(2×2) phase of fcc-site O on Ir(111) at 1/4 ML coverage, surface Ir atom (bonded to 9 Ir, and to C of the adsorbate; 1.2 Å below the adsorbate-free surface's top heavy atom) beside intact adsorbed (1,5-cyclooctadiene)(ethylcyclopentadienyl)iridium, coverage = 0.98/nm2
functional: RPBE ΔSCF on r2SCAN+rVV10 geometries
remark: its lab check passed, but had no case like this
core-level Ir 4f7/2 binding energy (from the Fermi level, calibrated to one measured line): 60.47 eV
core-level Ir 4f7/2 binding-energy shift (relative to the substrate's own line): -0.34 eV